At the HSE06 hybrid DFT level, vacant Ga site near the interface of pseudomorphic Al0.25Ga0.75N on GaN(0001) (4.2-Å depth in GaN relative to interface 2, (000-1) (N-polar) GaN face adjoining Al0.25Ga0.75N, bonded to 4 N atoms) (remark: one site in one model; a metastable level; the defect moves or rebonds away from this site; includes a wider rearrangement of the stack; this method missed its lab check; includes rebonding) shows an ε_vert(+3→+2) − E_VBM(GaN) of 2.06 eV, a reorganization energy in the final charge state, q = +3 → +2 of 1.16 eV, an ε_vert(+2→+3) − E_VBM(GaN) of -0.21 eV, a reorganization energy in the final charge state, q = +2 → +3 of 1.11 eV and a ΔQ between the relaxed geometries of charge states +3 and +2 of 13.8 amu^½ Å.

At the HSE06 hybrid DFT level, a near-interface V_Al in a pseudomorphic Al0.5Ga0.5N/GaN(0001) heterostructure (1.0 Å into the Al0.5Ga0.5N from interface 2, the N-face (000-1) of GaN against Al0.5Ga0.5N, site bonded to 4 N) (remark: one site in one model; this method missed its lab check) shows an ε_vert(-2→-3) − E_VBM(GaN) of 2.84 eV, a reorganization energy in the final charge state, q = -2 → -3 of 0.75 eV, an ε_vert(-3→-2) − E_VBM(GaN) of 1.52 eV, a reorganization energy in the final charge state, q = -3 → -2 of 0.57 eV and a ΔQ between the relaxed geometries of charge states -2 and -3 of 1.6 amu^½ Å.

At the HSE06 hybrid DFT level, O-vacancy defect near the interface between HfO2 and GaN(0001) (3.7 Å inside the a-HfO2 layer, measured from interface 1 with the Ga-face (0001) of GaN, site bonded to 3 Hf atoms) (remark: one site in one model; one charge is only metastable; the glass itself may hold the carrier; includes a wider rearrangement of the stack; not converged with the cell's size; a lower structure may be missing; this method missed its lab check) shows an ε_vert(+1→+2) − E_VBM(GaN) of 2.38 eV, a reorganization energy in the final charge state, q = +1 → +2 of 1.34 eV and a ΔQ between the relaxed geometries of charge states +2 and +1 of 5.8 amu^½ Å.

At the HSE06 hybrid DFT level, N-vacancy defect near the interface between Al2SiO5 and GaN(0001) (6.2 Å into the GaN from interface 2 (N-face (000-1) GaN against Al2SiO5), site bonded to 4 Ga) (remark: one site in one model; this method missed its lab check) shows an ε_vert(+1→0) − E_VBM(GaN) of 3.73 eV, a reorganization energy in the final charge state, q = +1 → 0 of 0.75 eV, an ε_vert(0→+1) − E_VBM(GaN) of 2.13 eV, a reorganization energy in the final charge state, q = 0 → +1 of 0.85 eV and a ΔQ between the relaxed geometries of charge states +1 and 0 of 3.4 amu^½ Å.

According to HSE06 hybrid DFT, nitrogen on the oxygen site near the interface of SiO2 on polar-face GaN (2.0 Angstrom into the amorphous SiO2 layer from interface 2, the N-face (000-1) GaN/SiO2 interface, site bonded to 1 Ga, 1 Si) (remark: one site in one model; this method missed its lab check; includes rebonding) has an ε_vert(0→-1) − E_VBM(GaN) of 3.99 eV, a reorganization energy in the final charge state, q = 0 → -1 of 2.02 eV, an ε_vert(-1→0) − E_VBM(GaN) of 0.90 eV, a reorganization energy in the final charge state, q = -1 → 0 of 1.07 eV and a ΔQ between the relaxed geometries of charge states 0 and -1 of 13.6 amu^½ Å.

At the HSE06 hybrid DFT level, an N dangling bond (backed by three Ga) near the interface of Si3N4 on GaN(1-100) (0.8 Å into the GaN from interface 1) (remark: one site in one model; the carrier is trapped on other atoms nearby; this method failed its lab check on Si and SiC) shows an ε_vert(0→-1) − E_VBM(GaN) of 2.55 eV, a reorganization energy in the final charge state, q = 0 → -1 of 0.95 eV and a ΔQ between the relaxed geometries of charge states 0 and -1 of 2.1 amu^½ Å.